Calculations on ScBN2 (C2/m) with MACE-MPA-0 (machine-learned potential) (remark: doubtful: it includes the strain energy of another functional's geometry) yield a ΔE_f of -1.13 eV per atom.